When a single W adatom on Au(111) under 1.5% of biaxial tension is calculated with r²SCAN+rVV10, the nearest-neighbor Au distance at the saddle point of the minimum-barrier hop is 2.56 Å, the height above the topmost atom of the clean surface at the saddle point of the lowest-barrier hop is 1.76 Å, the q_Bader(TS), lowest-barrier hop is 0.73 e and the adatom spin moment magnitude (Hirshfeld) at the lowest-barrier hopping saddle point is 3.42 μB.